DFT results

Formula; Space group; System; Functional; Softest optical mode frequency at q = 0 (negative if unstable) [1/cm]
1T-HfSe₂; -; [112̄0] axis strained by -1.5%, remaining dimensions unchanged; LDA; 98.36
cubic In₂O; Pn3̄m; -; vdW-DF-cx; -87.81